TlAlPAs (P3m1) | PET-OMAD-S (machine-learned potential) | modulus of rigidity (Hill average): 26.37 GPa | E_VRH: 69.17 GPa | stiffness matrix element C11: 96.19 GPa | stiffness matrix element C12: 48.33 GPa | stiffness matrix element C13: 34.42 GPa | stiffness matrix element C33: 124.2 GPa
Ge (Pm-3m), at 10 GPa | PET-OMAD-S (machine-learned potential) | modulus of rigidity (Hill average): 34.89 GPa | E_VRH: 95.80 GPa | stiffness matrix element C11: 260.2 GPa | stiffness matrix element C12: 58.43 GPa | stiffness matrix element C44: 13.83 GPa; vs measured: Ge (Fd-3m) at ambient pressure: shear modulus 54.8 GPa, Young's modulus 130 GPa
AlIn3N4 (Pm-3m) | r2SCAN | modulus of rigidity (Hill average): 120.3 GPa | E_VRH: 300.9 GPa | stiffness matrix element C11: 309.8 GPa | stiffness matrix element C12: 147.2 GPa | stiffness matrix element C44: 156.4 GPa
wurtzite magnesium selenide | PBE+D3(BJ) | modulus of rigidity (Hill average): 14.05 GPa | E_VRH: 38.53 GPa | stiffness matrix element C11: 70.92 GPa | stiffness matrix element C12: 43.82 GPa | stiffness matrix element C13: 37.64 GPa
Li2Cd5 (P4/mbm) | PET-OMAD-S (machine-learned potential) | modulus of rigidity (Hill average): 12.01 GPa | E_VRH: 32.97 GPa | stiffness matrix element C11: 75.32 GPa | stiffness matrix element C12: 30.94 GPa | stiffness matrix element C13: 24.27 GPa | stiffness matrix element C33: 78.92 GPa
Sc2GaAlO6 (Cm) | SevenNet-0+D3(BJ) (machine-learned potential) | modulus of rigidity (Hill average): 66.47 GPa | E_VRH: 175.1 GPa | ν_VRH: 0.317 | polycrystalline longitudinal elastic wave velocity v_l: 7.647 km/s | transverse elastic wave velocity in the polycrystal: 3.956 km/s | Debye temperature derived from elastic moduli: 592.0 K
cubic lead titanate | PET-OMat-S (machine-learned potential) | modulus of rigidity (Hill average): 89.34 GPa | E_VRH: 228.1 GPa | stiffness matrix element C11: 277.9 GPa | stiffness matrix element C12: 116.2 GPa | stiffness matrix element C44: 95.50 GPa | ν_VRH: 0.277; vs measured: C11 234 GPa (cubic paraelectric, 783 K), C44 62 GPa (cubic paraelectric, 783 K); PbTiO3 (P4mm): Young's modulus 81 GPa (298 K); PbTiO3 (tetragonal perovskite, P4mm): Poisson's ratio 0.2
WNbVSi6 (P2) | SevenNet-l3i5 (machine-learned potential) | modulus of rigidity (Hill average): 62.54 GPa | E_VRH: 168.5 GPa
CdHg5S3Te3 (P3m1) | Stillinger-Weber (force field) | modulus of rigidity (Hill average): 17.55 GPa | E_VRH: 47.25 GPa | stiffness matrix element C11: 72.72 GPa | stiffness matrix element C12: 40.17 GPa | stiffness matrix element C13: 37.80 GPa | stiffness matrix element C33: 83.53 GPa
Li6LaYAs4 (P2/m) | SevenNet-0+D3(BJ) (machine-learned potential) | modulus of rigidity (Hill average): 33.46 GPa | E_VRH: 85.98 GPa
Ca6SnPbO2 (Fm-3m) | PBE | modulus of rigidity (Hill average): 44.20 GPa | E_VRH: 103.9 GPa | stiffness matrix element C11: 102.8 GPa | stiffness matrix element C12: 28.55 GPa | stiffness matrix element C44: 49.67 GPa | ν_VRH: 0.175
ordered In0.5Al1.5O3 (R-3) | PBE | modulus of rigidity (Hill average): 101.4 GPa | E_VRH: 260.8 GPa | stiffness matrix element C11: 378.2 GPa | stiffness matrix element C12: 152.5 GPa | stiffness matrix element C13: 104.0 GPa